Within ωB97X-D3(BJ), the product complex for the gas-phase ligand-exchange reaction Pt(CH3)F5 + Al(CH3)3 → Pt(CH3)2F4 + Al(CH3)2F (triplet) is found to have a Pt-F internuclear distance for the bond broken in going from reactants to products of 4.02 Å, a Mayer bond order for the platinum–fluorine bond that undergoes cleavage in the reaction of 0.00, an Al-C internuclear distance for the bond broken in going from reactants to products of 3.52 Å, a Mayer bond order for the aluminum–carbon bond that undergoes cleavage in the reaction of 0.00, a r_Pt–C (bond formed during the reaction) of 2.04 Å and a Mayer bond order of the Pt–C bond formed in the reaction of 0.98.